Computed values

[rev-vdW-DF2] BiSbTe3 in R3m: volume = 33.7 Å3/atom
[MACE-MPA-0 (machine-learned potential)] Ag6Al in R-3: volume = 17.6 Å3/atom
[rVV10] Mo3TaSe4S2Te2 in Cm, #8: volume = 22.4 Å3/atom
[SevenNet-l3i5 (machine-learned potential)] W3P2N in P-62c, #190: volume = 12.7 Å3/atom
[PET-OMat-S (machine-learned potential)] Mn4Pt4Ni5 in I4/m (remark: not the ground state): volume = 13.2 Å3/atom
[SG4] InO in I4/mmm, #139: volume = 18.2 Å3/atom
[PBEsol] AuAg2Pt3Mg6Ba3 in Fmm2, #42: volume = 23.6 Å3/atom
[MACE-MPA-0 (machine-learned potential)] Sn2SeSO10 in C2, #5: volume = 14.6 Å3/atom
[PBEsol] Ta2Mn2NbNi in C2/m: volume = 14.0 Å3/atom
[PBEsol] Cu2Pd4AuSn in Amm2: volume = 14.7 Å3/atom
[rev-vdW-DF2] PdNb2S3Se3 in Cm: volume = 20.6 Å3/atom
[MACE-MPA-0 (machine-learned potential)] Bi2ScZrCd2 in P-4m2, #115: volume = 25.7 Å3/atom
[HSE06] SrAg2Te2 in C2/c: volume = 31.7 Å3/atom
[r²SCAN] Mo4Mg3CaO16 in C2, #5: volume = 11.4 Å3/atom
[r²SCAN] ordered Si0.25Ge0.75O2 in P-4, #81: volume = 15.7 Å3/atom
[PBEsol] VSc2C2 in C2/c, #15: volume = 13.2 Å3/atom